Simulation summary

[derived from perturbation theory for the dielectric response (r2SCAN)] Lu₂(CN₂)Br₄ (space group No. 12): principal refractive index difference n_z − n_y (n_x ≤ n_y ≤ n_z) = 0.259
[derived from perturbation theory for the dielectric response (r2SCAN)] NbS₂ICl (space group No. 2): principal refractive index difference n_z − n_y (n_x ≤ n_y ≤ n_z) = 0.214
[derived from perturbation theory for the dielectric response (r2SCAN)] LuSBr (space group No. 59): principal refractive index difference n_z − n_y (n_x ≤ n_y ≤ n_z) = 0.033
[derived from perturbation theory for the dielectric response (r2SCAN)] IrI₂Cl (space group No. 12): principal refractive index difference n_z − n_y (n_x ≤ n_y ≤ n_z) = 0.206
[derived from perturbation theory for the dielectric response (r2SCAN)] AuOCl (space group P21/c): principal refractive index difference n_z − n_y (n_x ≤ n_y ≤ n_z) = 0.190
[derived from perturbation theory for the dielectric response (r2SCAN)] IrBrCl₂ (space group No. 12): principal refractive index difference n_z − n_y (n_x ≤ n_y ≤ n_z) = 0.063